AlPdY2 in Amm2, no. 38 was studied in DFT-LDA, where its near-Fermi-level density of states (DOS, window half-width ≈ 0.4 eV) equals 0.983 states/eV per atom.